β-Si3N4(0001) with 6.0 NH2 and 6.0 NH per nm², Cl atom (bonded to Ga; accepting an H bond from N; one of 3 alike) of intact adsorbed GaCl3, coverage 0.67 per nm² by PBEsol ΔSCF on r²SCAN+rVV10 geometries (remark: its lab check passed, but had no case like this) => Cl 2p3/2 XPS binding energy referred to the vacuum level of the surface before adsorption and calibrated to a single measured peak 203.07 eV
a-SiO2 (4.1 F/nm²), Cl atom (in CH3AlCl; bonded to Al) of reacted AlMe2Cl (split into CH3AlCl (on O) and CH3 (on Si)), areal coverage of 0.69 per square nanometer by PBEsol ΔSCF on r²SCAN+rVV10 geometries (remark: its lab check passed, but had no case like this; one small patch, and a learned potential made the glass; the surface is metastable, as it has a lower form; other products may be lower) => Cl 2p3/2 XPS binding energy referred to the vacuum level of the surface before adsorption and calibrated to a single measured peak 204.87 eV
clean Ru(0001), Cl atom (in Cl2Si; bonded to Si) of reacted SiH2Cl2 (split into Cl2Si (on Ru) and 2 × H (on Ru)), areal coverage of 0.99 per square nanometer by r²SCAN ΔSCF on r²SCAN+rVV10 geometries (remark: its lab check passed, but had no case like this; other products may be lower) => BE(Cl 2p3/2) relative to the Fermi edge with single-line experimental calibration 198.90 eV
bare CoSi2(111), ending in a Si-Co-Si trilayer, Cl atom (in CH3AlCl; bonded to Al, and to Si of the surface) of reacted AlMe2Cl (split into CH3AlCl (on Co and Si) and CH3 (on Si)), coverage 0.91 per nm² by r²SCAN ΔSCF on r²SCAN+rVV10 geometries (remark: its lab check passed, but had no case like this; other products may be lower) => BE(Cl 2p3/2) relative to the Fermi edge with single-line experimental calibration 199.07 eV
pristine p(2×2)-reconstructed Si(100) with buckled dimers, Cl atom (in Cl4Ta; bonded to Ta; one of 3 alike) of reacted TaCl5 (split into Cl4Ta (on Si) and Cl (on Si)), areal coverage of 0.85 per square nanometer by HSE06 ΔSCF on r²SCAN+rVV10 geometries (remark: its lab check passed, but had no case like this; other products may be lower; less sure, as electrons probably drifted into a level that the hole pulls down) => Cl 2p3/2 XPS binding energy referred to the vacuum level of the surface before adsorption and calibrated to a single measured peak 204.22 eV
hydroxylated MgO(111), with 13.1 bridging OH per nm², Cl atom (bonded to Si; accepting 2 H bonds from O; one of 2 alike) of intact adsorbed SiCl4, coverage 1.09 per nm² by r²SCAN ΔSCF on r²SCAN+rVV10 geometries (remark: its lab check passed, but had no case like this; a bond of the surface opens) => Cl 2p3/2 XPS binding energy referred to the vacuum level of the surface before adsorption and calibrated to a single measured peak 201.43 eV
Al2O3 (amorphous, 7.2 surface OH per nm²), Cl atom (bonded to Ga; accepting an H bond from O; one of 3 alike) of intact adsorbed GaCl3, areal coverage of 0.90 per square nanometer by HSE06 ΔSCF on r²SCAN+rVV10 geometries (remark: its lab check passed, but had no case like this; one small patch, and a learned potential made the glass; the surface is metastable, as it has a lower form; a bond of the surface opens) => Cl 2p3/2 XPS binding energy referred to the vacuum level of the surface before adsorption and calibrated to a single measured peak 204.24 eV
bare RuAl(110), Cl atom (bonded to Hf, and to Ru of the surface; one of 4 alike) of intact adsorbed HfCl4, coverage 1.00 per nm² by r²SCAN ΔSCF on r²SCAN+rVV10 geometries (remark: its lab check passed, but had no case like this; at best metastable, as a reacted form is lower) => BE(Cl 2p3/2) relative to the Fermi edge with single-line experimental calibration 198.70 eV
clean Ir(111), Cl atom (bonded to Mo, and to Ir of the surface; Cl-Mo 2.42 Å, Cl-surface Ir 2.44 Å) of intact adsorbed MoO2Cl2, areal coverage of 0.98 per square nanometer by PBEsol ΔSCF on r²SCAN+rVV10 geometries (remark: its lab check passed, but had no case like this; partly dissociated, with a bond stretched by over 18%; at best metastable, as a reacted form is lower) => BE(Cl 2p3/2) relative to the Fermi edge with single-line experimental calibration 198.57 eV
clean (010) face of orthorhombic NiSi (Pnma, shortest axis b), Cl atom (bonded to Si of the surface) of reacted SiH3Cl (split into SiH3 (on Ni and Si) and Cl (on Si)), areal coverage of 0.89 per square nanometer by PBEsol ΔSCF on r²SCAN+rVV10 geometries (remark: its lab check passed, but had no case like this; the thin slab distorts; the surface is metastable, as it has a lower form; other products may be lower) => BE(Cl 2p3/2) relative to the Fermi edge with single-line experimental calibration 198.78 eV
bare TiN(100), Cl atom (bonded to Zr, and to Ti of the surface; one of 4 alike) of intact adsorbed ZrCl4, coverage 0.86 per nm² by RPBE ΔSCF on r²SCAN+rVV10 geometries (remark: its lab check passed, but had no case like this) => BE(Cl 2p3/2) relative to the Fermi edge with single-line experimental calibration 199.39 eV
clean surface of InGaZnO4 in the amorphous phase, Cl atom (bonded to Hf) of intact adsorbed HfCl4, areal coverage of 0.86 per square nanometer by HSE06 ΔSCF on r²SCAN+rVV10 geometries (remark: its lab check passed, but had no case like this; one small patch, and a learned potential made the glass) => Cl 2p3/2 XPS binding energy referred to the vacuum level of the surface before adsorption and calibrated to a single measured peak 204.31 eV